At the DFT-r2SCAN level, a regular Si-Si bond with added H near the interface of SiO2 on Si0.5Ge0.5(001) strained to Si (1.6 Å into the Si0.5Ge0.5 from interface 1) (remark: one site in one model; its depth differs with its charge; not checked against measurements) shows an energy to release H into an interstitial site 8.4 Å into Si0.5Ge0.5, Fermi level mid-gap in Si0.5Ge0.5 of 0.24 eV and a binding energy (positive if bound) relative to interstitial H 8.4 Å into the Si0.5Ge0.5, Fermi level at the CBM of Si0.5Ge0.5 of 0.24 eV.